Simulation summary

As measured, InAs (F-43m) has a surface energy of 0.43 J/m² (single crystal, (110) face, indentation). Calculations on the WZ indium arsenide(10-10) surface (14.9 Å film) with MACE-MPA-0 (machine-learned potential) yield a specific surface energy of 0.44 J/m².

With SevenNet-l3i5 (machine-learned potential), we obtain for the (11-20) surface of InAlPSb (space group R3m) (10.8 Å film) a specific surface energy of 0.54 J/m².

With SevenNet-l3i5 (machine-learned potential), we obtain for the orthorhombic RuNbO<sub>4</sub>(100) surface (space group Cmmm) (9.7 Å film) a specific surface energy of 1.18 J/m².

With PET-OMat-S (machine-learned potential), we obtain for the (10-10) surface of WN (space group P63mc) (5.1 Å film) a specific surface energy of 0.89 J/m².

Calculations on the orthorhombic FeCoPt(100) surface (space group Imm2) (3.9 Å film) with MACE-MPA-0 (machine-learned potential) yield a specific surface energy of 2.13 J/m².

Calculations on the tetragonal SrSnP(001) surface (space group P4/nmm) (8.9 Å film) with r2SCAN yield a specific surface energy of 0.83 J/m².

When SiO2 (phase not stated) is measured, the mean surface energy is 0.287 J/m² (surface free energy in vacuo). With PBE, we obtain for the α-cristobalite silica(001) surface (5.3 Å film) a specific surface energy of 1.89 J/m².

Calculations on the (100) surface plane of orthorhombic Ag<sub>3</sub>PS<sub>4</sub> (silver thiophosphate) (space group Pmn2<sub>1</sub>) (3.8 Å film) with PBE (remark: doubtful: it includes the strain energy of another functional's geometry) yield a specific surface energy of 0.33 J/m².

Calculations on the monoclinic Te<sub>5</sub>Se(100) surface (space group P2) (17.4 Å film) with PBE yield a specific surface energy of 0.39 J/m².

In the lab, ZrO2 (monoclinic, P21/c) shows a mean surface energy of 3.4 J/m² (surface enthalpy, anhydrous surface, averaged over facets, calorimetry on nanoparticles). Calculations on the (010) surface of monoclinic ZrO2 (space group P21/c) (10.5 Å film) with LDA (remark: doubtful: it includes the strain energy of another functional's geometry) yield a specific surface energy of 2.60 J/m².

Calculations on the rhombohedral MgZnO<sub>2</sub>(11-20) surface (space group R3m) (6.5 Å film) with PBEsol yield a specific surface energy of 1.23 J/m².

With r2SCAN, we obtain for the monoclinic Al<sub>4</sub>GeO<sub>8</sub>(001) surface (space group C2/m) (15.2 Å film) (remark: doubtful: it includes the strain energy of another functional's geometry) a specific surface energy of 1.74 J/m².